First-principles data

Na₂BaCeSe₄ in P2/m by r2SCAN+rVV10 => mean Na Bader volume 10.3 Å3, mean Ba Bader volume 26.8 Å3, mean Ce Bader volume 20.1 Å3, mean Se Bader volume 40.7 Å3
SrNi₃Si₂ in P6₃/mmc by r²SCAN => mean Sr Bader volume 19.0 Å3, mean Ni Bader volume 14.2 Å3, mean Si Bader volume 16.5 Å3
Ni₃RhAs₈ in P2/m by r²SCAN => mean Ni Bader volume 11.6 Å3, mean Rh Bader volume 16.2 Å3, mean As Bader volume 18.6 Å3
Ba₇Ga(BO₃)₆ in R3̄ by r²SCAN => mean Ba Bader volume 24.0 Å3, mean Ga Bader volume 7.2 Å3, mean B Bader volume 1.6 Å3, mean O Bader volume 15.8 Å3